Computed values

At the ωB97X-D3(BJ) level, the TS of the silylation ScBr3(g) + Si2H6(g) → Sc(SiH3)Br2(g) + SiH3Br(g) (singlet pathway) shows a Sc-Br distance (breaking bond) of 2.58 Å, a Sc-Br Mayer bond order (breaking bond) of 0.57, a Si-Si distance (breaking bond) of 2.68 Å, a Si-Si Mayer bond order (breaking bond) of 0.49, a Sc-Si distance (forming bond) of 2.59 Å and a Sc-Si Mayer bond order (forming bond) of 0.65.